Computed values

compound, space group, theory, compression modulus [GPa]
orthorhombic TiNbMoCo, Imm2, DFT (r2SCAN), 197
tetragonal TiVMoGa₄, I4̄m2, PET-OMAD-S (machine-learned potential), 141